First-principles data

ScMg2Au2Zn2 (R-3m)
functional: DFT (r2SCAN)
absorptive part of the interband relative permittivity at 0.5 eV: 65
absorptive part of the interband relative permittivity at 0.75 eV: 38
absorptive part of the interband relative permittivity at 1 eV: 25
absorptive part of the interband relative permittivity at 1.25 eV: 32
absorptive part of the interband relative permittivity at 1.5 eV: 24
absorptive part of the interband relative permittivity at 2 eV: 13

Ba₂Cu₆P₅ (I4/mmm, #139)
functional: DFT (r2SCAN)
absorptive part of the interband relative permittivity at 3 eV: 4.9
absorptive part of the interband relative permittivity at 5 eV: 10

NbW₂Si₆ (C222, #21)
functional: DFT (r2SCAN)
absorptive part of the interband relative permittivity at 3 eV: 21
absorptive part of the interband relative permittivity at 5 eV: 22

NbFeNi2 (I4/mmm)
functional: DFT (r2SCAN)
absorptive part of the interband relative permittivity at 0.5 eV: 39
absorptive part of the interband relative permittivity at 0.75 eV: 37
absorptive part of the interband relative permittivity at 1 eV: 28
absorptive part of the interband relative permittivity at 1.25 eV: 30
absorptive part of the interband relative permittivity at 1.5 eV: 31
absorptive part of the interband relative permittivity at 2 eV: 29

rock salt lutetium monoselenide
functional: DFT (r2SCAN)
absorptive part of the interband relative permittivity at 3 eV: 1.8
absorptive part of the interband relative permittivity at 5 eV: 4.8

HfPtCuAl (F4̄3m, #216)
functional: DFT (r2SCAN)
absorptive part of the interband relative permittivity at 0.5 eV: 0.09
absorptive part of the interband relative permittivity at 0.75 eV: 0.19
absorptive part of the interband relative permittivity at 1 eV: 15
absorptive part of the interband relative permittivity at 1.25 eV: 41
absorptive part of the interband relative permittivity at 1.5 eV: 37
absorptive part of the interband relative permittivity at 2 eV: 16

PdPtBi₂ (P3̄m1, #164)
functional: DFT (r2SCAN)
absorptive part of the interband relative permittivity at 3 eV: 11
absorptive part of the interband relative permittivity at 5 eV: 6.5

Ba₂Au₅Ge₂ (P4/mmm, #123)
functional: DFT (r2SCAN)
absorptive part of the interband relative permittivity at 3 eV: 9.7
absorptive part of the interband relative permittivity at 5 eV: 5.5

LiZrPd (P4/nmm, #129)
functional: DFT (r2SCAN)
absorptive part of the interband relative permittivity at 3 eV: 9.0
absorptive part of the interband relative permittivity at 5 eV: 8.1

WNi₂Ir (I4̄m2, #119)
functional: DFT (r2SCAN)
absorptive part of the interband relative permittivity at 3 eV: 33
absorptive part of the interband relative permittivity at 5 eV: 9.4

La2Pd4Zn5 (Fmmm)
functional: DFT (r2SCAN)
absorptive part of the interband relative permittivity at 0.5 eV: 99
absorptive part of the interband relative permittivity at 0.75 eV: 48
absorptive part of the interband relative permittivity at 1 eV: 36
absorptive part of the interband relative permittivity at 1.25 eV: 29
absorptive part of the interband relative permittivity at 1.5 eV: 23
absorptive part of the interband relative permittivity at 2 eV: 13

La₂ScHfP₄ (P2/m, #10)
functional: DFT (r2SCAN)
absorptive part of the interband relative permittivity at 3 eV: 10
absorptive part of the interband relative permittivity at 5 eV: 9.0